Calculated properties

Sr$_2$Pt$_3$AgGe$_4$ (P-4m2) / r²SCAN / spectral width of the hyperbolic regime 0.00 eV / average interband contribution to Im(ε) in the 800–2500 nm range 36
Ni$_3$Al$_2$ (Fdd2) / r²SCAN / spectral width of the hyperbolic regime 0.00 eV / average interband contribution to Im(ε) in the 800–2500 nm range 39
ScMgPt$_2$Al$_2$ (P-3m1) / r²SCAN / spectral width of the hyperbolic regime 0.00 eV / average interband contribution to Im(ε) in the 800–2500 nm range 30
SrPd$_2$InSn (P4/nmm) / r²SCAN / spectral width of the hyperbolic regime 0.00 eV / average interband contribution to Im(ε) in the 800–2500 nm range 33
FeNi$_9$Al$_2$ (P4/mmm) / r²SCAN / spectral width of the hyperbolic regime 0.00 eV / average interband contribution to Im(ε) in the 800–2500 nm range 53
ScGaGe (Cmmm) / r²SCAN / spectral width of the hyperbolic regime 0.00 eV / average interband contribution to Im(ε) in the 800–2500 nm range 48
Ca$_6$Au$_5$Ga (Immm) / r²SCAN / spectral width of the hyperbolic regime 0.00 eV / average interband contribution to Im(ε) in the 800–2500 nm range 26
InGa$_2$ (Imma) / r²SCAN / spectral width of the hyperbolic regime 0.00 eV / average interband contribution to Im(ε) in the 800–2500 nm range 95